Computed values

We ran DFT-r2SCAN on HfNb3C4 (space group #65) and found that its formation energy is -0.82 eV per atom.
When Rb2Ga2SeTe3 (space group #5) is calculated with SevenNet-l3i5 (machine-learned potential), the formation energy is -0.75 eV per atom.
We ran PET-MAD-S 1.6 (machine-learned potential) on In4S3 (space group #166) and found that its formation energy is -0.50 eV per atom.
We ran TM on Nb3CN2 (space group #189) and found that its formation energy is -0.98 eV per atom.